First-principles data

Calculations on a (10-10) slab of PtPdSb2 (P-3m1, trigonal) (d_slab = 14.3 Å) with r2SCAN+SOC (remark: doubtful: it includes the strain energy of another functional's geometry) yield an E_surf of 0.67 J/m².

Calculations on a (10-10) slab of CoFe2 (P-3m1, trigonal) (d_slab = 6.9 Å) with EAM (force field) yield an E_surf of 1.92 J/m².